{"formula": "rhombohedral Sc₂NbWC₃H", "sg": "R3m", "xc": "r²SCAN", "cell volume per atom [Å³ per atom]": 11.3}
{"formula": "P63/mmc Mg(10-10) on P4/mmm TiAlN2(001) [rock salt (100)]", "xc": "r2SCAN+rVV10", "work of separation (WoS) [J/m²]": 1.21, "shortest film–substrate distance [Å]": 2.30, "Φ(Mg) − Φ(TiAlN₂) [eV]": 2.03}